Compound & Space group & Case & Method & Remark & Specific surface energy [J m-2] \\
\hline
orthorhombic CdMnTe$_2$ (100) & No. 31 & 4.6 Å thick & GGA-PBE & not the ground state & 0.22 \\